DFT results

* Ca(OH)Cl (P63mc): r2SCAN heat of formation -2.35 eV/atom
* Sc4Se5S (C2/m): r2SCAN heat of formation -1.92 eV/atom
* HgSnS (#156): r²SCAN+rVV10 heat of formation -0.21 eV/atom
* Cs₂MnS₂ (#72): r²SCAN+rVV10 heat of formation -1.37 eV/atom
* BaB₂S₃O₁₃ (#62): r2SCAN heat of formation -1.99 eV/atom
* CaCrP2O7 (P-1): r²SCAN+U heat of formation -2.71 eV/atom
* LaAg₅F₈ (#119): r2SCAN heat of formation -2.07 eV/atom
* Ba3CaNb2O9 (P-3m1): r2SCAN heat of formation -3.25 eV/atom
* Mg₃Sn (#194): r2SCAN heat of formation -0.11 eV/atom
* NdBi₂O₄Cl (#123): r2SCAN heat of formation -2.17 eV/atom
* Ge3SeS2 (P21/m): r²SCAN+rVV10 heat of formation -0.22 eV/atom
* MgAl2S4 (R-3m): r²SCAN+rVV10 heat of formation -1.38 eV/atom